Simulation summary

1. Ru2Cr in C2/m, (001) surface plane, 6.0 Å film: r2SCAN+SOC (remark: doubtful) N(E) within ~0.2 eV of EF 1.087 states/eV per atom, maximum local spin moment 2.925 μ_B, maximum absolute site-resolved orbital moment m_orb 0.028 μ_B
2. Pt12ScMg3 in P4/mmm, neutral antisite Mg on the Pt sublattice (MgPt) (site 5 of 5), 32-atom cell, from the pure elements: r2SCAN ΔEf -1.08 eV